Simulation summary

intermetallic Mg5Zn3 (I4/mcm) by r2SCAN => mean Bader charge on magnesium atoms 1.40 e, mean Bader charge on zinc atoms -2.33 e
zirconium nickel arsenide ZrNi3As2 (C2/m) by r2SCAN => mean Bader charge on zirconium atoms 1.67 e, mean Bader charge on nickel atoms -0.08 e, mean Bader charge on arsenic atoms -0.71 e
SrLa3O4Se3 (Amm2) by r2SCAN => mean Bader charge on strontium atoms 1.58 e, mean Bader charge on lanthanum atoms 2.04 e, mean Bader charge on oxygen atoms -1.37 e, mean Bader charge on selenium atoms -0.74 e
cesium potassium europium antimonide CsKEu2Sb2 (P4mm) by r2SCAN+rVV10 => mean Bader charge on cesium atoms 0.67 e, mean Bader charge on potassium atoms 0.77 e, mean Bader charge on europium atoms 1.21 e, mean Bader charge on antimony atoms -1.93 e
calcium chromium oxide CaCr2O7 (P2_1) by r2SCAN => mean Bader charge on calcium atoms 1.67 e, mean Bader charge on chromium atoms 2.21 e, mean Bader charge on oxygen atoms -0.87 e
BiIn2SbO8 (Cmmm) by r2SCAN => mean Bader charge on bismuth atoms 2.64 e, mean Bader charge on indium atoms 2.05 e, mean Bader charge on antimony atoms 3.07 e, mean Bader charge on oxygen atoms -1.23 e
intermetallic Ir2HfGa (P4/mmm) by r2SCAN => mean Bader charge on iridium atoms -1.21 e, mean Bader charge on hafnium atoms 1.87 e, mean Bader charge on gallium atoms 0.55 e
Fe6Zn2B (Fm-3m) by r2SCAN => mean Bader charge on iron atoms 0.15 e, mean Bader charge on zinc atoms 0.01 e, mean Bader charge on boron atoms -0.92 e
iron neptunium bromide FeNpBr6 (P-31m) by r2SCAN+U+rVV10 => mean Bader charge on iron atoms 1.21 e, mean Bader charge on neptunium atoms 2.09 e, mean Bader charge on bromine atoms -0.55 e
intermetallic Sc6IrCu2 (Immm) by r2SCAN => mean Bader charge on iridium atoms -3.39 e, mean Bader charge on copper atoms -1.73 e
C7H12Cl3CuNO (P-1) by r2SCAN+rVV10 => mean Bader charge on nitrogen atoms -1.36 e, mean Bader charge on hydrogen atoms 0.21 e, mean Bader charge on copper atoms 1.06 e, mean Bader charge on carbon atoms 0.13 e, mean Bader charge on oxygen atoms -1.20 e, mean Bader charge on chlorine atoms -0.64 e
Ba2CuPuO6 (I4/m) by r2SCAN+U => mean Bader charge on barium atoms 1.60 e, mean Bader charge on copper atoms 1.24 e, mean Bader charge on plutonium atoms 2.55 e, mean Bader charge on oxygen atoms -1.17 e
lithium silver sulfide LiAgS (Fddd) by r2SCAN => mean Bader charge on lithium atoms 0.89 e, mean Bader charge on silver atoms 0.29 e, mean Bader charge on sulfur atoms -1.18 e
chromium zirconium selenide Cr2ZrSe4 (C2/m) by r2SCAN => mean Bader charge on chromium atoms 1.17 e, mean Bader charge on zirconium atoms 1.80 e, mean Bader charge on selenium atoms -1.03 e
C13H11FeNO (P-1) by r2SCAN+rVV10 => mean Bader charge on nitrogen atoms -1.29 e, mean Bader charge on hydrogen atoms 0.10 e, mean Bader charge on iron atoms 0.84 e, mean Bader charge on carbon atoms 0.05 e, mean Bader charge on oxygen atoms -1.21 e
BaAgAs (P-6m2) by r2SCAN+rVV10 => mean Bader charge on barium atoms 1.33 e, mean Bader charge on silver atoms -0.24 e, mean Bader charge on arsenic atoms -1.09 e